Simulation summary

Formula & Space group & Functional & Remark & Energy of mixing from LiBa4Bi3O12 and LiSr4Bi3O12 in the Im-3m structure [meV/atom] \\
\hline
LiBaSr₃Bi₃O₁₂ & R3̄m & hybrid DFT (HSE06) & doubtful: the cell and its end members may not have kept one structure & 1.137 \\